DFT results

| crystal | space group | case | theory | remark | result | measured |
|---|---|---|---|---|---|---|
| cubic ZrPdSn | F$\bar{4}$3m | Pd$_\text{i}^{0}$, 24-site supercell | LAK | - | theoretical gap between filled and empty levels 0.142 eV | - |
| monoclinic Y$_{3}$InGa$_{3}$AlN$_{8}$ | Pm | - | PBE | - | volume 15 Å³/atom | - |
| Ba2LaCu2TaO8 | P4/mmm | In substituting for Cu, 1 in 4 | PBEsol | - | density of states within about 0.4 eV of the Fermi level 0.100 states/eV per atom | - |
| trigonal LuF$_{3}$ | P$\bar{3}$m1 | (10$\bar{1}$0)-oriented surface, 10.1 Å thick layer | PBE | - | surface energy 0.4 J/m2 | - |
| monoclinic ordered KPt$_{2}$Se$_{1.5}$S$_{1.5}$ | Cm | - | PBE | - | lattice constant a 12.73 Å; lattice constant b 7.340 Å; lattice constant c 7.766 Å; density 6.519 g/cm³; mean distance to the nearest neighbour 2.549 Å; β of the conventional cell 123.2 ° | - |
| hexagonal AlCu | P$\bar{6}$m2 | (11$\bar{2}$0)-oriented surface, 4.1 Å thick layer | vdW-DF-cx | - | theoretical band gap 0.0 eV | bulk AlCu (C2/m): band gap 0 eV (metallic, no gap) |
| monoclinic Zr$_{3}$WCoRuSi$_{3}$ | Pm | - | PW91 | - | energy of formation -0.8 eV/atom | - |
| tetragonal Ga$_{2}$InAsSb$_{2}$ | I$\bar{4}$m2 | (100)-oriented surface, 8.3 Å thick layer | PBEsol | - | work function 4.4 eV | - |
| orthorhombic Ti$_{2}$TaMo$_{3}$ | Cmmm | - | PBEsol | - | density of states within about 0.2 eV of the Fermi level 1.083 states/eV per atom; shear modulus (Hill average) 57.17 GPa; Young's modulus (Hill average) 156.9 GPa | - |
| rhombohedral HfTa$_{2}$NbC$_{3}$ | R3m | Vac$_\text{Hf}^{0}$, relative to the pure elements, supercell of 28 atoms | PBE | - | defect formation energy 5.3 eV | - |
| In2Ga2Te3Se | Fmm2 | - | PET-OMAD-S (machine-learned potential) | doubtful: the cell and its end members may not have kept one structure | energy of mixing from InGaSe2 and InGaTe2 in the I4/mcm structure 7.590 meV/atom | - |
| PtSTe | P-3m1 | neutral Pt vacancy (next to 6 Te), 24-atom cell, from the pure elements | LDA | doubtful: it includes the strain energy of another functional's geometry | defect formation energy 1.8 eV | - |
| eta-MgZn$_{2}$ | P6$_{3}$/mmc | (10$\bar{1}$0)-oriented surface, 8.9 Å thick layer | SevenNet-0 (machine-learned potential) | - | surface energy 0.7 J/m2 | - |
| tetragonal ordered Cd$_{0.25}$Mg$_{0.75}$O | P$\bar{4}$m2 | Al$_\text{Mg}$ (site 2 of 2), substituted fraction x = 1/12 | PBEsol | - | substitution energy -0.8 eV | - |
| MoVSSe3 | P3m1 | - | LDA | - | density of states within about 0.4 eV of the Fermi level 0.375 states/eV per atom; spin polarisation near the Fermi level -16.55 %; largest spin moment on one atom 0.689 μB | - |
| triclinic Ga$_{7}$As$_{3}$PSb$_{3}$ | P1 | - | PBE | - | shear modulus (Hill average) 34.40 GPa; Young's modulus (Hill average) 84.68 GPa; highest zone-centre vibration of the computed cell 321.1 cm⁻¹; energy of mixing from Ga7As4Sb3 and Ga7P4Sb3 in the R3 structure 1.348 meV/atom; Poisson's ratio (Hill average) 0.231; Vickers hardness (empirical estimate) 5.194 GPa | - |
| R8 Si | R-3 | - | r2SCAN | - | lattice constant a 9.426 Å; lattice constant c 5.661 Å | - |
| zinc blende Si$_{0.5}$Ge$_{0.5}$ | - | (110)-oriented surface, 3.9 Å thick hydrogen-passivated film | r2SCAN+rVV10 | - | electron affinity 2.7 eV | - |
| In3GaSbP3 | Amm2 | - | WC | doubtful: it includes the strain energy of another functional's geometry | energy of mixing from In3GaSb4 and In3GaP4 in the Amm2 structure 15.26 meV/atom | - |
| monoclinic ordered CdS$_{0.4}$Se$_{0.2}$Te$_{0.4}$ | Cm | P$_\text{S}$ (site 2 of 2), substituted fraction x = 1/6 | PBEsol | - | substitution energy 1.7 eV | - |
| MoWS4 | P-6m2 | under -1% of biaxial strain in the (0001) plane | rev-vdW-DF2 | - | lattice constant a 3.119 Å; lattice constant c 12.46 Å | - |
| GeSnSTe | R3m | - | PBE | - | energy of formation -0.2 eV/atom | - |
| cubic ordered LiZnAs$_{0.75}$P$_{0.25}$ | P$\bar{4}$3m | - | PET-OMat-S (machine-learned potential) | - | volume 17 Å³/atom | - |
| NaSnP | P63mc | (11-20) surface, 5.8 Å film | r2SCAN | - | theoretical smallest direct gap 1.279 eV | - |
| rhombohedral ordered Sc$_{0.8}$In$_{0.2}$N | R$\bar{3}$m | In$_\text{Sc}^{0}$ (site 2 of 2), relative to the pure elements, supercell of 30 atoms | PBEsol | - | defect formation energy 4.6 eV | - |
| TaSnS3Se | Pm | - | rev-vdW-DF2 | - | volume 23 Å³/atom | - |
| monoclinic SnGeSiN$_{4}$ | P2$_{1}$/m | (010)-oriented surface, 7.8 Å thick layer | HSE06+D3(BJ) | - | electron affinity 5.1 eV | - |
| monoclinic TaAsP | C2/m | - | PBEsol | - | lattice constant a 9.067 Å; lattice constant b 3.299 Å; lattice constant c 7.650 Å; density 9.484 g/cm³; mean distance to the nearest neighbour 2.535 Å; β of the conventional cell 118.6 ° | - |
| monoclinic TiSe$_{2}$O$_{6}$ | P2$_{1}$/c | - | PBEsol | - | energy of formation -1.6 eV/atom | - |
| Cs2PtF6 | Fm-3m | - | HSEsol | - | theoretical band gap 4.9 eV | - |
| Mg$_{2}$PtSi | - | (10$\bar{1}$0) slab, about 7 Å thick, orientation given in the ordered crystal's axes, with cadmium in place of the outermost magnesium | PBEsol | - | mean distance to the nearest neighbour 2.563 Å; height between the outermost atoms 7.154 Å; distance from a replaced site to the nearest atom of the rest of the film 2.866 Å | - |
| rhombohedral PbCdSeTe | R3m | (11$\bar{2}$0)-oriented surface, 6.5 Å thick layer | HSE06 | - | theoretical band gap 2.3 eV | - |